crystal & space group & theory & formation energy [eV atom⁻¹] \\
\hline
LuNaCs2F6 & Fm-3m & DFT (r2SCAN) & -3.59 \\